Computed values

1. bare Ru(0001), surface Ru atom (bonded to 9 Ru, and to Ta of the adsorbate; level with the adsorbate-free surface's top heavy atom) beside intact adsorbed Ta(NMe2)5, coverage 0.99 per nm²: PBEsol ΔSCF on r2SCAN+rVV10 geometries (remark: its lab check passed, but had no case like this; at best metastable, as a reacted form is lower) Fermi-referenced Ru 3d5/2 XPS binding energy calibrated to a single measured peak 279.50 eV, Ru 3d5/2 relative binding energy (substrate line set to zero) -0.49 eV
2. clean RuAl(110), surface Ru atom (bonded to H, 6 Al and 4 Ru; level with the adsorbate-free surface's top heavy atom; one of 2 alike) beside reacted SiH3 (split into SiH (on Ru) and 2 × H (on Ru)), at a coverage of 1.00/nm²: RPBE ΔSCF on r2SCAN+rVV10 geometries (remark: its lab check passed, but had no case like this; its calibration, in a metal, may not carry over; other products may be lower) Fermi-referenced Ru 3d5/2 XPS binding energy calibrated to a single measured peak 278.66 eV